Calculated properties

At the rSCAN level, the (0 0 1) surface of gold (thickness t = 10.2 Å) shows a DOS near EF (about ±0.2 eV) of 0.247 states/eV per atom.
According to LDA (VWN), B1 indium nitride has a DOS near EF (about ±0.2 eV) of 0.037 states/eV per atom.
According to DFT-PBE, orthorhombic PdNiGeSi in Pmn2_1, no. 31 (remark: doubtful) has a DOS near EF (about ±0.2 eV) of 0.285 states/eV per atom.
At the DFT-PBEsol level, the (11-20) surface of zirconium carbosulfide MAX phase in P6_3/mmc, no. 194 (thickness t = 6.8 Å) shows a DOS near EF (about ±0.2 eV) of 0.545 states/eV per atom.
According to DFT (LDA), the (110) surface of GeNiSi in F-43m (7.8 Å film) has a DOS near EF (about ±0.2 eV) of 0.281 states/eV per atom.
According to DFT-PBE, a sheet of Bi3Se4 in R-3m (2 layers) has a DOS near EF (about ±0.2 eV) of 0.364 states/eV per atom.
According to DFT-r2SCAN, the (0 1 0) surface of rhombohedral CuAl3 in R-3m, no. 166 (thickness t = 8.4 Å) (remark: doubtful) has a DOS near EF (about ±0.2 eV) of 0.335 states/eV per atom.
At the vdW-DF-cx level, the (001) surface of NiO in Fm-3m (6.3 Å film) (remark: not the ground state) shows a DOS near EF (about ±0.2 eV) of 0.959 states/eV per atom, a spin polarization around the Fermi energy of -38.10 % and a highest spin magnetic moment among all atomic sites of 1.262 Bohr magnetons.